## HgZnSSe (space group #160), pressurized to 4 GPa
SCAN results
remark: doubtful: the gap is so narrow that the bands may be crossed or inverted
calculated VBM–CBM gap: 0.1 eV

## ordered In0.5Al0.5P (space group #115), (001) biaxial strain, ε = -0.5%
PET-OMAD-S (machine-learned potential) results
V/N: 23 Å^3/atom

## ordered Ba0.25Sr0.75F2 (space group #221)
PET-MAD-S 1.6 (machine-learned potential) results
V/N: 17 Å^3/atom

## SrHfMo2P6 (space group Pma2), +0.5% biaxial strain in the (001) plane
GGA-PBEsol results
lattice parameter a: 5.761 angstrom
b lattice parameter: 5.124 angstrom
c: 11.79 angstrom
density: 6.145 g/cc
mean nearest-neighbour distance: 2.483 angstrom
d_min(Sr–first shell): 2.969 angstrom

## WReSSe3, isolated sheet
GGA-PBEsol results
DOS near E_F (about ±0.2 eV): 0.405 states/eV per atom

## LuNbO4 (space group P-4m2)
GGA-PBE results
enthalpy of formation: -3.0 eV atom⁻¹

## Ni2AgSn (space group #225), -3% uniaxial strain parallel to [111]
WC results
DOS near E_F (about ±0.2 eV): 0.539 states/eV per atom
Fermi-surface average of v_F: 6.412 10⁵ m/s

## ordered Hg0.5Zn0.5S (space group #186)
Stillinger-Weber (force field) results
frequency of the lowest Γ-point optical mode (negative values denote imaginary frequencies): 39.04 cm⁻¹